Calculated properties

Calculations on Pt in an interstitial position (Ptᵢ) in IrO₂ (No. 136) with r2SCAN yield a Bader charge of Pt of 0.69 e, a magnetic moment of Pt of 0 μB, a relaxation volume of 13.1 Å³, a shortest Pt-O distance of 1.95 Å and a shortest Pt-Ir distance of 2.45 Å.
With r2SCAN, we obtain for Pt diffusion by exchange with a vacancy in RhSi (No. 62) (substitutional on the Rh site, paired with a Rh vacancy, b < a < c setting) a Bader charge of Pt (at the transition state) of -1.34 e, a magnetic moment of Pt (at the transition state) of 0 μB, a relaxation volume (at the transition state) of 5.1 Å³, a shortest Pt-Si distance (at the transition state) of 2.22 Å and a shortest Pt-Rh distance (at the transition state) of 2.63 Å.
With r2SCAN on r2SCAN+rVV10 geometries, we obtain for a surface Pt atom (bonded to 9 Pt, and to Hf of the adsorbate; 0.1 Å above the adsorbate-free surface's top heavy atom) beside intact adsorbed HfCl4 on bare (111)-oriented platinum surface (surface coverage 0.94 nm⁻²) a Bader charge of Pt (ground state) of -0.38 e and a Bader charge of Pt (with the core hole, counting its charge) of -0.29 e.
With r2SCAN, we obtain for Pt diffusion by exchange with a vacancy in Mo₃Si (No. 223) (Mo-site substitutional–vacancy pair, vacancy also on the Mo site) a Bader charge of Pt (in the lowest state) of -1.03 e, a magnetic moment of Pt (in the lowest state) of 0 μB, a relaxation volume (in the lowest state) of -6.5 Å³, a shortest Pt-Si distance (in the lowest state) of 2.53 Å and a shortest Pt-Mo distance (in the lowest state) of 2.73 Å.
With r2SCAN, we obtain for Pt substituted at the Ru position in non-crystalline Ru₇₂B₂₈ (averaged over the different sites) (remark: a learned potential made the glass) a Bader charge of Pt of -0.56 e, a Bader volume of Pt of 15.9 Å³, a magnetic moment of Pt of 0 μB and a distance from Pt to its nearest atom of 2.18 Å.